First-principles data

Q: What does r2SCAN+rVV10 give for the reaction O-H* + LaCp3 → O-La(C5H5)2* + CpH (LaCp3 = tris(cyclopentadienyl)lanthanum) at a full inhibitor layer of (dimethylamino)trimethylsilane (bound by SiMe3(NMe2) + H* → SiC3H9* + C2H7N; 2.8 per nm²) on a-SiO2 (4.1 OH/nm²) (A = 1.45 nm² per cell) (remark: a spectator ligand has slipped on or left its metal; one patch of a glass that a learned potential made; the slab has a lower form)?
A: The Bader charge of the reacting O atom at the transition state is -1.50 e, the Bader charge of the reacting H atom at the transition state is 0.38 e, the Bader charge of the reacting La atom at the transition state is 1.93 e and the Bader charge of the reacting C atom at the transition state is -0.22 e.

Task: estimate the r2SCAN+rVV10 result for the reaction Ru(tmm)(CO)3 → Ru(tmm)(CO)2* + CO (Ru(tmm)(CO)3 = tricarbonyl(trimethylenemethane)ruthenium) at a full inhibitor layer of (dimethylamino)trimethylsilane (bound by SiMe3(NMe2) → SiC4H12N* + CH3*; 0.9 per nm²) on unpassivated a-Al2O3 slab without adsorbates (A = 1.11 nm² per cell) (remark: an unconfirmed saddle; one patch of a glass that a learned potential made).
Answer: Bader charge of the reacting O atom at the transition state -1.64 e, Bader charge of the reacting Ru atom at the transition state 0.86 e and Bader charge of the reacting C atom at the transition state 1.14 e

Task: estimate the r2SCAN+rVV10 result for the reaction Mo(CO)6 → Mo(CO)5* + CO on hydroxylated (0001) surface of wurtzite ZnO with 5.6 bridging OH groups per nm² (A = 1.08 nm² per cell) (remark: the polar slab has an unscreened field).
Answer: Bader charge of the reacting O atom at the transition state -1.23 e, Bader charge of the reacting Mo atom at the transition state 1.49 e and Bader charge of the reacting C atom at the transition state 1.12 e

Q: What does r2SCAN+rVV10 give for the reaction Ru(chd)(CO)2* + H2 → Ru(chd)(CO)2(H2) (which leaves the surface) on hydroxylated monoclinic ZrO2(-111), with 4.5 bridging OH per nm², carrying the product of Ru(chd)(CO)3 → Ru(chd)(CO)2* + CO (A = 1.33 nm² per cell)?
A: The Bader charge of the reacting O atom at the transition state is -1.26 e and the Bader charge of the reacting Ru atom at the transition state is 0.82 e.

Task: estimate the r2SCAN+rVV10 result for the reaction Mo(cht)(CO)3 → Mo(cht)(CO)2* + CO (Mo(cht)(CO)3 = tricarbonyl(cycloheptatriene)molybdenum) on amorphous WO3 with 4.1 OH/nm² (model of the native oxide on W) (A = 1.46 nm² per cell) (remark: a structure isn't fully relaxed; one patch of a glass that a learned potential made).
Answer: Bader charge of the reacting O atom at the transition state -1.21 e, Bader charge of the reacting Mo atom at the transition state 1.43 e and Bader charge of the reacting C atom at the transition state 1.10 e

Q: What does r2SCAN+rVV10 give for the reaction O-H* + Hf(NEtMe)4 → O-Hf(NEtMe)3* + HNEtMe (Hf(NEtMe)4 = tetrakis(ethylmethylamido)hafnium) at a full inhibitor layer of ethanol (bound by EtOH + OH* → C2H5O* + H2O; 5.9 per nm²), less one molecule per cell, on a-HfO2 (6.7 OH/nm²) (A = 1.19 nm² per cell) (remark: one patch of a glass that a learned potential made)?
A: The Bader charge of the reacting O atom at the transition state is -1.33 e, the Bader charge of the reacting H atom at the transition state is 0.53 e, the Bader charge of the reacting Hf atom at the transition state is 2.46 e and the Bader charge of the reacting N atom at the transition state is -1.25 e.

Task: estimate the r2SCAN+rVV10 result for the reaction [CH3O3S]* + Ru(tmm)(CO)3 → [CH3O3S]Ru(tmm)(CO)2* + CO (Ru(tmm)(CO)3 = tricarbonyl(trimethylenemethane)ruthenium) at a full inhibitor layer of methanesulfonic acid (bound by MeSO3H → CH3SO3* + ½ H2; 5.6 per nm²) on TiN (100), bare (A = 1.78 nm² per cell).
Answer: Bader charge of the reacting O atom at the transition state -1.39 e, Bader charge of the reacting Ru atom at the transition state 0.84 e and Bader charge of the reacting C atom at the transition state 1.18 e

Q: What does r2SCAN+rVV10 give for the reaction O-H* + Ru(EtCp)2 → O-Ru(EtCp)* + EtCpH (Ru(EtCp)2 = bis(ethylcyclopentadienyl)ruthenium) at a full inhibitor layer of (dimethylamino)trimethylsilane (bound by SiMe3(NMe2) + H* → SiC3H9* + C2H7N; 2.5 per nm²), less one molecule per cell, on amorphous Si2N2O surface terminated with 1.7 NH2, 3.4 OH and 3.4 NH groups per nm² (A = 1.18 nm² per cell) (remark: one patch of a glass that a learned potential made; the slab has a lower form)?
A: The Bader charge of the reacting O atom at the transition state is -1.51 e, the Bader charge of the reacting H atom at the transition state is 0.25 e, the Bader charge of the reacting Ru atom at the transition state is 0.79 e and the Bader charge of the reacting C atom at the transition state is -0.12 e.

Q: What does r2SCAN+rVV10 give for the reaction O-[C3H9Si]* + TiCl4 → O-TiCl3* + [C3H9Si]Cl at a full inhibitor layer of (dimethylamino)trimethylsilane (bound by SiMe3(NMe2) + H* → SiC3H9* + C2H7N; 3.4 per nm²), less one molecule per cell, on a-TiO2 (4.1 OH/nm²) (A = 1.46 nm² per cell) (remark: one patch of a glass that a learned potential made)?
A: The Bader charge of the reacting O atom at the transition state is -1.19 e, the Bader charge of the reacting Si atom at the transition state is 2.92 e, the Bader charge of the reacting Ti atom at the transition state is 2.17 e and the Bader charge of the reacting Cl atom at the transition state is -0.68 e.

Task: estimate the r2SCAN+rVV10 result for the reaction Hf(MeCp)2Me(OMe) → Hf(MeCp)2(OMe)* + Me* (with one of the surface's OH pulled off it and onto the Hf in the product's settled form, so that the unit has no bond to the surface; Hf(MeCp)2Me(OMe) = methoxo(methyl)bis(methylcyclopentadienyl)hafnium) on amorphous InGaZnO4 with 6.9 OH per nm² (1.16 nm² cell) (remark: one patch of a glass that a learned potential made; the slab has a lower form).
Answer: Bader charge of the reacting O atom at the transition state -1.27 e, Bader charge of the reacting Ga atom at the transition state 1.95 e, Bader charge of the reacting Hf atom at the transition state 2.33 e and Bader charge of the reacting C atom at the transition state -0.53 e

Q: What does r2SCAN+rVV10 give for the reaction O-H* + Hf(NMe2)4 → O-Hf(NMe2)3* + HNMe2 (with further changes of bonds; Hf(NMe2)4 = tetrakis(dimethylamido)hafnium) on (3 OH + 1 H2O) per 4 top Ga atoms on GaN(0001) (A = 1.05 nm² per cell) (remark: the polar slab has an unscreened field; the slab has a lower form)?
A: The Bader charge of the reacting O atom at the transition state is -1.33 e, the Bader charge of the reacting H atom at the transition state is 0.56 e, the Bader charge of the reacting Hf atom at the transition state is 2.47 e and the Bader charge of the reacting N atom at the transition state is -1.23 e.

Task: estimate the r2SCAN+rVV10 result for the reaction Mo(MeCp)(CO)2(NO) → Mo(CO)2(NO)* + MeCp* (Mo(MeCp)(CO)2(NO) = dicarbonyl(methylcyclopentadienyl)(nitrosyl)molybdenum) on amorphous MoO3 with 4.1 OH per nm² (a model of molybdenum's native oxide) (1.46 nm² cell) (remark: a structure isn't fully relaxed; one patch of a glass that a learned potential made; the saddle may be that of another motion).
Answer: Bader charge of the reacting O atom at the transition state -1.01 e